Calculated properties

With r2SCAN meta-GGA, we obtain for an O atom (neighbours Zn at 2.05 Å (which has 5 O), In at 2.10 Å (5 O), Zn at 2.14 Å (6 O), In at 2.45 Å (5 O); 2.91 Å from the defect) at an O vacancy (charge +1; the missing O was bonded to 3 In; nearest metals In at 1.8 Å, In at 2.3 Å, In at 2.4 Å, Ga at 2.9 Å and Ga at 3.5 Å) in a-InGaZnO₄ model prepared by cooling at 3 K/ps (remark: not checked against measurements; a learned potential made the glass; it may ionize in a larger cell; this form is never the stable one in HSE06) a ¹⁷O Fermi contact term of -90.0 MHz, a ¹⁷O hyperfine coupling A_xx (smallest-magnitude principal value) of -76.0 MHz, an intermediate-magnitude ¹⁷O A-tensor principal component of -76.0 MHz and an oxygen-17 principal hyperfine parameter A of largest magnitude of -118 MHz.